alpha-gallium oxide, Ni incorporated on the Ga sublattice, -1 charge state with 2 unpaired e⁻ by r2SCAN => Ni–O distance to the 3 nearest O neighbors 2.01 angstrom, Ni–O stretching force constant for the 3 nearest O neighbors 4.6 eV/Å², distance from Ni to each of its 4th through 6th closest O neighbors 2.11 angstrom, k_stretch(Ni–O) for the 4th–6th nearest O 2.2 eV/Å²
F-doped 2H-MoSe2 (P63/mmc, 6.25% of Se sites substituted, 2.0×10²¹ cm⁻³), bulk van der Waals crystal, ordered neutral dopants, lattice fixed at undoped-host r2SCAN+rVV10 values, m (Cs) site, without spin-orbit coupling by r2SCAN on r2SCAN+rVV10 geometries (remark: not checked against measurements; another form is close in energy, and other methods may prefer it) => F share of the CB edge 2.3 %, CBM spin splitting (minority − majority) 0.044 eV